Formula; Space group; Theory; Result
LaHfSb; I4/mmm, No. 139; r²SCAN+rVV10; "5d orbital population per La atom (occupied states) 2.3; mean energy of the filled lanthanum 5d states measured from the Fermi level -1.89 eV; 4f orbital population per La atom (occupied states) 0.1; mean energy of the filled lanthanum 4f states measured from the Fermi level -1.64 eV; 5d orbital population per Hf atom (occupied states) 3.1; mean energy of the filled hafnium 5d states measured from the Fermi level -1.55 eV"
C12H16Br2CuN4O2; P-1; r²SCAN+rVV10; "O NQCC (absolute value) 10.1 MHz; highest zero-field quadrupole resonance frequency of the O nuclei 2.86 MHz; bromine electric field gradient (Vzz) 26.6 ×10²¹ V/m²; EFG asymmetry parameter η at the Br site 0.39; Br NQCC (absolute value) 199 MHz; highest zero-field quadrupole resonance frequency of the Br nuclei 102 MHz"
dittmarite-type KMgPO4·H2O; -; r2SCAN meta-GGA; "hole effective mass along c 14 m0; hole effective mass along [100] 19 m0; mh* along b 25 m0"
Ba3Ni2Sb4; C2/m, No. 12; r²SCAN+rVV10; "shear modulus G 20.9 GPa; Young modulus 52.3 GPa; Poisson's ratio 0.25; ρ 5.93 g/cm3; modulus of hydrostatic compression 32.4 GPa; universal anisotropy index A^U 0.73"
C8H12F6N4O6S2Zn; P-1, No. 2; r²SCAN+rVV10; "shear modulus G 5.1 GPa; Young modulus 13.2 GPa; Poisson's ratio 0.31; ρ 2.01 g/cm3; modulus of hydrostatic compression 9.9 GPa; universal anisotropy index A^U 2.7"
Ni5Rh4Ir; C2/m, No. 12; r2SCAN meta-GGA; "volume dependence of the magnetic moment, ∂ln m/∂ln V 2.03; modulus of hydrostatic compression 238 GPa"
BaCa2MgIn4; R-3m, No. 166; r2SCAN meta-GGA; "Bader partial charge averaged over Ba sites 1.25 e; Bader partial charge averaged over Ca sites 1.28 e; Bader partial charge averaged over Mg sites 1.31 e; Bader partial charge averaged over In sites -1.28 e"
MgCdTeSe; I2_12_12_1, No. 24; r²SCAN+rVV10; volume 30 Å3/atom